Computed values

orthorhombic GePt<sub>2</sub>Y in Pnma, no. 62 | r2SCAN | E<sub>f</sub> -1.10 eV atom⁻¹